Computed values

According to DFT-PBE, a neutral Te-on-Zn antisite in Hg2ZnTeS2 (space group Cm) (30-atom cell, from the pure elements) has a formation energy of 2.76 eV. According to DFT-r2SCAN, a neutral indium-on-gallium antisite (site 3 of 3) in AlGa3In4N8 (space group P3m1, trigonal) (pure-element reservoirs, 48-atom supercell) has a formation energy of 0.83 eV. At the DFT-PBEsol level, a neutral vacancy on the indium sublattice (next to 1 As and 3 P) in AlIn2P2As (space group P3m1, trigonal) (pure-element reservoirs, 24-atom supercell) (remark: doubtful: it includes the strain energy of another functional's geometry) shows a formation energy of 3.59 eV. According to DFT-PBEsol, a neutral aluminum-on-gallium antisite in Al5Ga (space group C2/m, monoclinic) (Ga-rich environment, 36 atoms per supercell) has a formation energy of -0.07 eV. According to DFT-r2SCAN, a neutral Al vacancy (next to 8 Al and 4 Mg) in MgAl3 (space group Cmmm) (32-atom cell, Mg-rich) (remark: doubtful: it includes the strain energy of another functional's geometry) has a formation energy of 1.09 eV. According to PBE+D3, a neutral vacancy on the tin sublattice (site 1 of 2) in SnGe2 (space group P3m1, trigonal) (Sn-rich environment, 24 atoms per supercell) (remark: doubtful: it includes the strain energy of another functional's geometry) has a formation energy of 1.95 eV. At the DFT-PBE level, a neutral vacancy on the boron sublattice in Zn3BN3 (space group P4/mmm, tetragonal) (pure-element reservoirs, 28-atom supercell) shows a formation energy of 4.32 eV. According to DFT (LDA), a neutral vacancy on the nitrogen sublattice in CoSr2LiN2 (space group P42/mnm, tetragonal) (pure-element reservoirs, 24-atom supercell) (remark: doubtful: it includes the strain energy of another functional's geometry) has a formation energy of 3.98 eV. According to DFT-r2SCAN, a neutral Sb-on-Ga antisite in GaAl2Sb3 (space group P3m1) (24-atom cell, from the pure elements) (remark: doubtful) has a formation energy of 1.99 eV. According to DFT-r2SCAN, a neutral Ga-on-Al antisite in luzonite AlGa3As4 (space group P-43m) (64-atom cell, from the pure elements) has a formation energy of 0.33 eV. At the r2SCAN+D3(BJ) level, a neutral Te interstitial in Hf2SSe2Te (space group P3m1) (24-atom cell, from the pure elements) shows a formation energy of 2.73 eV. At the SevenNet-l3i5 (machine-learned potential) level, a neutral Nb-on-Ta antisite (site 2 of 2) in Ta2Nb4AsP5 (space group Cm) (36-atom cell, from the pure elements) shows a formation energy of -0.14 eV. At the SevenNet-l3i5+D3(BJ) (machine-learned potential) level, a neutral vacancy on the boron sublattice (site 3 of 4) in GaAlB4N6 (space group Pm, monoclinic) (pure-element reservoirs, 24-atom supercell) shows a formation energy of 6.56 eV. At the DFT-PBE level, a neutral vacancy on the sulfur sublattice in HgMgS2 (space group P-4m2, tetragonal) (pure-element reservoirs, 32-atom supercell) shows a formation energy of 2.09 eV. At the AM05 level, a neutral vacancy on the aluminum sublattice (site 2 of 5) in Al5Co4Ti3 (space group Pm, monoclinic) (pure-element reservoirs, 24-atom supercell) (remark: doubtful: it includes the strain energy of another functional's geometry) shows a formation energy of 2.08 eV. According to PBE+D3(BJ), neutral interstitial indium in In5P4Sb (space group Cm, monoclinic) (pure-element reservoirs, 30-atom supercell) (remark: doubtful: it includes the strain energy of another functional's geometry) has a formation energy of 2.07 eV.